{"formula": "α-lithium oxide", "case": "+2.4% biaxial strain in the (111) plane, other dimensions held", "xc": "HSE06@PBE", "theoretical electronic band gap [eV]": 6.53, "measured": "unstrained Li2O (Fm-3m): band gap = 8.0 eV (single crystal)"}
{"formula": "zincblende boron phosphide", "sg": "#216", "xc": "HSE06@PBE", "theoretical electronic band gap [eV]": 1.97, "measured": "band gap = 2.0 eV (zinc blende)"}
{"formula": "BaMg2P2", "sg": "P-3m1", "xc": "PBE+D3(BJ)", "theoretical electronic band gap [eV]": 1.11}
{"formula": "CdMgSe2", "sg": "R3m", "xc": "PBEsol", "theoretical electronic band gap [eV]": 1.25}